Task: estimate the r2SCAN+rVV10 result for the etch step (*CH2)2(*O)SiF + HCl(g) → (*CH2)2SiClF + *OH (HCl breaking the Si-O back bond; CH2 in place of two of the site's O neighbours) on α-cristobalite SiO$_2$ cut along the (101) plane and hydroxylated to 4.9 Q³ Si–OH groups per nm² (computational cell spanning 1.63 nm² in the surface plane) (remark: charges from the smooth valence density).
Answer: total Bader charge Q of the gas-derived atoms in the adsorbed-product structure -0.08 e